Computed values

Q: What does PBE+U give for CaCo2B2O7 (R3c)?
A: The ΔEf is -2.3 eV atom⁻¹.